Simulation summary

Task: estimate the r2SCAN+U result for NaCo(CO3)2 (R-3).
Answer: nearest neighbours (C–O) 1.28 Å, nearest neighbours (Co–O) 1.92 Å and nearest neighbours (Na–O) 2.35 Å

Task: estimate the r2SCAN shifted to the HSE06 gap result for rhombohedral SrIn2SnO6 (R-3, No. 148).
Answer: refractive index at 589 nm (across c) 1.89 and refractive index at 589 nm (along c) 1.80